Computed values

compound, symmetry, system, theory, remark, surface energy γ [J/m2]
Li3Sr3Ni4N4, Immm, "(101) surface, ending in half a plane of Sr over Li", r2SCAN meta-GGA, -, 0.86
perovskite SrIrO3, Pnma, "(010) surface, ending in half a plane of Ir over O", r2SCAN meta-GGA, -, 1.30
Ruddlesden–Popper Ba3Zr2O7 (112), -, "terminated by Ba (out of BaO), with O (out of BaO) and 2 O beneath", r2SCAN meta-GGA, -, 1.40
HgF2 (110), Fm-3m, "terminated by a half-occupied layer of HgF2, with HgF2 beneath", r2SCAN meta-GGA, -, 0.41
Cu10Sn3 (10-10), P63/m, "terminated by 2 Cu, with Cu5Sn beneath", r2SCAN meta-GGA, -, 1.12
Mo9Se11 (010), Cmcm, "Se-terminated, with 2 Se beneath", r2SCAN meta-GGA, -, 0.20
Sr2PtIrO6 (100), C2/m, "Sr-terminated, with O beneath", r2SCAN meta-GGA, "The ionisation energy lies outside the usual range, so it may be wrong", 1.41
La4PdO7 (010), C2/m, "La4PdO7-terminated, with La4PdO7 beneath", r2SCAN meta-GGA, -, 1.20